At the r²SCAN on HSE06 geometries level, Hg_Si in 4H-CSi (4H polytype, charge -1, spin 1/2, on the hexagonal site of Si, about C1 symmetry, nucleus: C with 4 Si at 1.87 to 1.89 Å, 6.41 Å from the atom with the most spin) (remark: in a test radical the isotropic part was over 25% off the all-electron value) shows an isotropic ¹³C hyperfine coupling constant of 14.0 MHz and a ¹³C anisotropic hyperfine parameter b (A∥ = a + 2b) of 6.45 MHz. According to r²SCAN on HSE06 geometries, the (B_C + O_C) complex in diamond (C) (charge -2, spin 1/2, about C1 symmetry, nucleus: C with 4 C at 1.53 to 1.55 Å, 2.33 Å from the atom with the most spin, the higher in isotropic coupling's size of 2 such) (remark: in a test radical the isotropic part was over 25% off the all-electron value) has an isotropic ¹³C hyperfine coupling constant of 49.7 MHz and a ¹³C anisotropic hyperfine parameter b (A∥ = a + 2b) of 3.91 MHz. At the PBEsol on HSE06 geometries level, the (C_O + Sc_Zr) complex in monoclinic O2Zr in P21/c (charge 0, spin 1/2, on the O site with 3 Zr at a mean 2.09 Å, about C1 symmetry, nucleus: C with 1 O at 1.41 Å, 3 Zr at 2.22 to 2.81 Å and 1 Sc at 2.30 Å, part of the defect and with the most spin) (remark: this charge is never the stable one) shows an isotropic ¹³C hyperfine coupling constant of 52.1 MHz, a ¹³C anisotropic hyperfine parameter b (A∥ = a + 2b) of 52.2 MHz and a ∫(ρ↑ − ρ↓) dV over the atom's Voronoi cell of 0.572 electrons.